Simulation summary

r²SCAN predicts that the (100) surface of Zr2O(AsO4)2 (C2/m) (ending in ZrO3 over O, from the bulk band edges) has an ionization potential of 7.57 eV.

HSE06 gives the (101) tetragonal AgCuGa2Se4 surface (I-4) (Cu-terminated, with Se beneath, from the bulk band edges) an ionization potential of 5.72 eV.

r2SCAN+rVV10 predicts that the (101) triclinic C24H18CuN2O8 surface (P-1) (terminated by NH (out of C5O2NH4), with C (out of C3OH), H (out of OH2) and C beneath, from the bulk band edges) has an ionization potential of 5.21 eV.

HSE06 gives the (01-1) surface of Fe2B2O5 (P-1) (ending in O over Fe, from the bulk band edges) an ionization potential of 5.37 eV.

r2SCAN+rVV10 predicts that the (001) triclinic C10H4O4Pb surface (P-1) (terminated by Pb (out of PbO), with O (out of HO), H (out of HO), O (out of PbO) and C beneath, from the bulk band edges) has an ionization potential of 5.64 eV.

r2SCAN+rVV10 gives the (001) orthorhombic Cs2AgCl3 surface (Pnma) (Cs-terminated, with Cl beneath, from the bulk band edges) an ionization potential of 4.62 eV.

r2SCAN+U gives the (10-10) trigonal Mn2TiO6 surface (P-31m) (terminated by a half layer of MnO2, with a half layer of MnO2 and TiO2 beneath, from the bulk band edges) an ionization potential of 7.40 eV.

HSE06 gives the (103) tetragonal ZnBe3O4 surface (I-42m) (terminated by a half layer of Zn, with O beneath, from the bulk band edges) an ionization potential of 7.28 eV.

HSE06 predicts that the (10-10) surface of CaZn7O8 (P3m1) (ending in CaZnO2 over Zn2O2, from the bulk band edges) has an ionization potential of 5.02 eV.

HSE06 gives the (10-1) surface of CoInTiS3 (P21/m) (ending in In over S, from the bulk band edges) an ionization potential of 4.88 eV.

HSE06 gives the (103) surface of Ba3Fe2O6 (I4/mmm) (ending in Ba over O, from the bulk band edges) an ionization potential of 3.91 eV.

HSE06 predicts that the (100) surface of C40H26K2O8 (C2/c) (ending in half a plane of KH over O, from the bulk band edges) has an ionization potential of 4.73 eV.